At the ωB97M-V/C-PCM//B3LYP-D4 level, the aqueous cleavage of the Ge-Si bond of GeH2F-SiH3 (a cluster model of SiGe) by water (3 further explicit waters, in pure water, direct path with no adduct) (remark: this method missed its lab check; the change with temperature is unreliable; ωB97M-V's barriers for Ge and SiGe are far above those from measured etch rates) shows a base-10 logarithm of the per-bond Eyring rate (s⁻¹) in neat water at 80 °C of -14.8 and a base-10 logarithm of the per-bond Eyring rate (s⁻¹) in neat water at 160 °C of -11.0. According to LAK on r2SCAN geometries, a Ga atom (bonded to 4 O; 3.97 Å from the defect) at interstitial H (charge -1; as a hydroxyl; nearest metals Ga at 2.5 Å, Zn at 2.7 Å, In at 2.7 Å, Ga at 3.0 Å and In at 3.0 Å) in amorphous In-Ga-Zn-O (In:Ga:Zn = 1:4:1) (remark: such values missed their lab check; a learned potential made the glass; it may ionize in a larger cell; metals trap two of the electrons, and in HSE06 such forms are almost never as stable as charge +1; includes a lasting rearrangement of the glass; the sign means little, as η is near 1) has a nuclear quadrupole coupling constant C_Q of ⁷¹Ga of 20.3 MHz. According to LAK on r2SCAN geometries, an O atom (bonded to 2 Ga and 1 Zn; 3.76 Å from the defect) at interstitial H (charge -1; as a hydroxyl; nearest metals Ga at 2.4 Å, Ga at 2.7 Å, Ga at 2.7 Å, Zn at 2.7 Å and Zn at 2.7 Å) in amorphous In-Ga-Zn-O (In:Ga:Zn = 1:3:2) (remark: such values missed their lab check; a learned potential made the glass; metals trap two of the electrons, and in HSE06 such forms are almost never as stable as charge +1; includes a lasting rearrangement of the glass; the sign means little, as η is near 1) has a C_Q (e²qQ/h) of ¹⁷O of -3.98 MHz. At the DD-RSH-CAM level, Au on Nb's site in B-Nb2O5 in C2/c shows a minimum Au–O interatomic distance in charge state +4 of 1.88 angstrom, a magnitude of the Au displacement from its lattice site for defect charge +4 of 0.40 angstrom, a minimum Au–O interatomic distance in charge state +3 of 1.93 angstrom, a magnitude of the Au displacement from its lattice site for defect charge +3 of 0.34 angstrom, a minimum Au–O interatomic distance in charge state +2 of 1.94 angstrom and a magnitude of the Au displacement from its lattice site for defect charge +2 of 0.28 angstrom. According to TASK on r2SCAN+rVV10 geometries, a wurtzite Al0.67Sc0.33N(0001) capacitor with Ru(0001) electrodes under short-circuit boundary conditions (8 cation planes thick, ordered alloy with zigzag chains of the rarer cation, hcp Ru strained to fit the film, abrupt single-domain model, with 1/3 N removed for each outermost cation at its top interface) (remark: not checked against measurements; such voltages were far off in lab checks, mostly with the wrong sign) has an internal bias voltage at zero displacement field (top minus bottom electron barrier height) of -0.56 V. According to TASK, a near-interface interstitial H atom in the SiO2-on-GaN(1-100) stack (within amorphous SiO2, 0.1 Å off interface 1, attached to 1 N in charge state q = +1, to 1 N in charge state q = -1) (remark: one site in one model; the H stays a proton, with its electrons on the stack's own atoms; its depth differs with its charge; the same calculation in HSE06 missed its lab check) has an effective correlation energy U_eff at charge state 0 of 0.05 eV. At the rev-vdW-DF2 level, the decomposition of adsorbed Mo(acac)2 to adsorbed Mo(CH3C(O)CHC(CH2)O)(acac) and adsorbed atomic hydrogen on Mo(111) (acac: acetylacetonate) shows a dTS(C-H), breaking bond of 1.51 angstrom, a modulus of the imaginary harmonic frequency of the transition structure on a rigid slab of 821 cm^-1, a Q_ads^TS (Bader, net) of -1.97 e and a zero-point energy correction to the forward activation energy of -0.10 eV. According to RPBE//rev-vdW-DF2, the elementary step SiBr3CH3* → SiBr2CH3* + Br* on the Si-terminated (210) surface of HfSi (cell with b < c < a) (remark: the saddle is mainly another motion than the bond's breaking) has a forward barrier Ea,fwd, referenced to the adsorbed reactant of 0.20 eV and a saddle-point energy with respect to the gaseous reactant of 0.27 eV. According to PBEsol (partly with r2SCAN force constants) + T-matrix and Boltzmann transport, interstitial zinc in indium(III) arsenide (defect charge +2, concentration 1e20 cm⁻³, carrier-phonon scattering not included) (remark: the same calculation in r2SCAN missed its lab check on dopants that give free carriers; the defect's scattering is probably a little low; the host's gap nearly or wholly closes in this functional) has an average phonon-defect scattering rate at 0.5 THz of 0.076 ns⁻¹, an average phonon-defect scattering rate at 1 THz of 14 ns⁻¹, an average phonon-defect scattering rate at 1.5 THz of 61 ns⁻¹ and an average phonon-defect scattering rate at 2 THz of 44 ns⁻¹. According to r2SCAN+rVV10 on rev-vdW-DF2 geometries, an ordered monolayer of the alcohol C10H5F17O (R-OH → RO* + H*, R = 1H,1H,2H,2H-perfluorodecyl, H* on a surface anion) on bare MgO(100) surface (molecular coverage 2.84 nm⁻², 1 per periodic cell) (remark: not checked against measurements; protons moved, so the layer isn't quite the equation's product) has a monolayer formation energy per molecule from the uncoated substrate and the vapor (negative values favorable) of -1.54 eV. At the r2SCAN+rVV10 level, the reaction NH3(g) + C2H5* → NH2* + C2H6(g) (exchange with a surface group; the molecule's H atom bonds to the surface group's C atom, and the rest of the molecule stays on the surface) at a surface Al atom on otherwise bare AlN(10-10) surface (with H bonded to a neighboring N, cell area 1.23 nm²) (remark: its k-points omit Γ, so the gap may be too wide) shows a slab LUMO energy relative to vacuum after the reaction step (any gaseous product removed) of -2.04 eV. According to r2SCAN+rVV10, a parallel bilayer of CdI2-type PbBr2 in AbC AbC stacking (site order: bottom to top, uppercase = anion) (remark: not checked against measurements) has a calculated band gap Eg of 3.03 eV.